Computed values

With DFT (r2SCAN), we obtain for one impact of a neutral 25 eV Cl atom on pristine molybdenum (110) surface (incident along the normal, on a line that passes 0.87 Å from Mo at the top and 0.84 Å from Mo 2.1 Å below the top, slab at 0 K, at the moment of the greatest force on the projectile) (remark: not checked against measurements; one trajectory, not a mean) a potential energy U, with U = 0 for the slab at rest and the projectile infinitely far away of 11.38 eV.
Calculations on the reaction SiH2* → SiH* + H* (decomposition of an adsorbed fragment; the group's H moves to a surface Ge atom that is two bonds from its site) bridging the two atoms of one dimer (Ge and Ge) on otherwise clean Ge(001)-2×1 under −3.0% in-plane strain (2.41 nm² cell) with r²SCAN+rVV10 (remark: the surface rearranged as it relaxed) yield a ZPE correction to E_a of -0.11 eV and a zero-point vibrational contribution to the energy of reaction of -0.03 eV.
With DD-PBE0 on r²SCAN+rVV10 geometries, we obtain for a superlattice of alternating rutile TiO2 and ZrO2 layers in the (100) orientation (1 and 1 cation planes in turn, stress-free, space group Cmc21) (remark: not checked against measurements) a calculated band-gap energy of 4.20 eV.
With dielectric-dependent range-separated hybrid r²SCAN, we obtain for a vacancy of Te beside a vacancy of Te across the layer in free-standing monolayer 2H-MoTe2 (remark: the defect holds the carrier little better than the perfect sheet does; such values missed their lab check) a (-/2-) double acceptor level above the valence band of 2.03 eV, a (-/2-) double acceptor level below the conduction band of -0.13 eV and a vacuum-referenced (-1/-2) charge transition level of -3.37 eV.
With DFT (r2SCAN), we obtain for an O atom (bonded to 2 Ga and 1 Zn; 3.93 Å from the defect) at interstitial H (charge -1; as H on metal; nearest metals In at 1.8 Å, In at 2.8 Å, Ga at 3.0 Å, Zn at 3.2 Å and In at 3.3 Å) in amorphous InGaZnO4 of low density (5.24 g/cm³) (remark: not checked against measurements; a learned potential made the glass; usually not the lowest form at this charge; includes a lasting rearrangement of the glass; without the cell's charged background, about 0.2 eV higher per unit of positive charge; with the core hole its sign may differ) a ΔE_B(O 1s, initial state) with respect to the pristine-film O average of 0.46 eV and an initial-state O 1s core-level binding energy shift relative to the same atom in the defect-free structure of 0.07 eV.
Calculations on interstitial Ga (Ga_i) in rutile germanium dioxide (in the lowest form on its migration path) with hybrid DFT (HSE06) (remark: a rival form or path lies close; not checked against measurements) yield a relaxation volume in charge state +3 with the Fermi level at the valence band maximum of 21.3 Å³ and a relaxation volume for q = +3, E_F at the CBM of 46.7 Å³.
With B2GP-PLYP-D3(BJ)//ωB97X-D3(BJ), we obtain for dissociative electron ionisation of isolated HOCO (products: CO, OH⁺, 2 e⁻) (parent molecule: hydroxyformyl radical) (remark: not checked against measurements) a thermodynamic threshold energy at 0 K of 14.00 eV.
With scalar-relativistic r²SCAN, we obtain for the H + Ni system (two neutral atoms in free space) (lowest electronic state found, classical scattering by the repulsive part of the potential, H striking Ni at rest, by laboratory energy) (remark: not checked against measurements) a nuclear stopping cross section at 102 eV of 2.42 eV Å², a nuclear stopping cross section at 305 eV of 3.46 eV Å², a nuclear stopping cross section at 1017 eV of 4.17 eV Å² and a nuclear stopping cross section at 3052 eV of 3.73 eV Å².